Simulation summary

Ga₂NbO₈Ta [No. 8] | BEEF-vdW (remark: doubtful) | hole effective mass (harmonic mean over directions) 2.979 m₀